Computed values

At the SevenNet-l3i5 (machine-learned potential) level, LiYbAg2Sb2 (P-3m1) shows a mean atomic volume of 23.1 Å^3/atom.

According to r2SCAN, calcium selenate (I4_1/a) has a mean atomic volume of 12.5 Å^3/atom.

At the HSE06 level, HgZnSe2 (Cm) (+1.5% uniaxial strain along [11-20]) shows a lattice constant a of 7.334 Å, a unit-cell parameter b of 4.190 Å, a c lattice constant of 7.303 Å, a density ρ of 6.670 g/cm³, a nearest-neighbor distance averaged over all atoms of 2.522 Å and a shortest Se–neighbor distance in the first coordination shell of 2.460 Å.

At the DD-RSH-CAM level, PICl6 (P-421m) (at 2 GPa) shows a lowest photon energy hν with α ≥ 10 μm⁻¹ of 5.152 eV, a reflectivity at 589 nm of 9.659 %, an optical constant n at 589 nm of 1.902, an imaginary refractive index (589 nm) of 0.000, an optical constant n at 193 nm of 2.977 and an imaginary refractive index (193 nm) of 0.329.

At the PBEsol level, KLuTe4 (P4/nbm) (remark: without LO-TO splitting) shows a top zone-centre optical mode of 163 cm-1.

According to PET-OMat-S (machine-learned potential), anti-ThCr2Si2-type La2BiO2 has a mean atomic volume of 23.9 Å^3/atom.

At the LDA level, zirconium dodecaboride (Fm-3m) (+1.2% biaxial strain in the (111) plane) shows a near-Fermi-level density of states (DOS, window half-width ≈ 0.4 eV) of 0.104 states/eV per atom.

At the MS-B86bl level, Mn2CoS2O4 (Cm) shows a total magnetic moment per atom of 0.58 μB per atom.

According to PBEsol+DMFT, Mo3VS2Se6 (Pm) has a maximum long-time d-shell magnetic moment in the paramagnetic phase of 0.362 μB, a largest unscreened (instantaneous) d-shell local moment of 1.838 μB and a quasiparticle mass enhancement of 1.268.

At the vdW-DF-cx level, MoReTe4 (P-6m2) shows a computed band gap Eg of 0.00 eV.

According to PBEsol, lanthanum disilicate (Fd-3m) has an electron effective mass m* of 0.35 m_0.

According to r2SCAN+D3(BJ), nitrogen (Immm) has a mean atomic volume of 19.5 Å^3/atom.